the reaction Ru(EtCp)2* + O* → Ru(EtCp)* + cyclo[C(CH2CH3)(O)CHCHCHCH]* on Ru(0001) precovered with 5.0 O per nm² (surface cell area 1.59 nm²) was studied in RPBE//rev-vdW-DF2 (remark: the clean surface's value is doubtful; DFT didn't follow the whole path; the clean surface's cell may differ in width; it binds differently on the clean surface), where its transition-state energy relative to that on the clean surface, both referenced to the gas phase equals 1.98 eV.